First-principles data

Crystal; Symmetry; Case; Method; Remark; Result
Ga6AlAs5Sb2; P1; Si substituting for Sb (next to 3 Al and 1 Ga), 1 in 6; MS-PBEl; doubtful: it includes the strain energy of another functional's geometry; substitutional energy 0.56 eV
Hf2 Nb1 Pd9; P4/mmm; point defect Mo_Hf, on 1 of 4 sublattice sites; r²SCAN; -; "average DOS within approximately ±0.4 eV of the Fermi level 0.460 states/eV per atom; spin polarization around the Fermi energy 40.39 %; total magnetic moment per cell 4.423 Bohr magnetons; max. atomic spin moment ms 2.617 Bohr magnetons"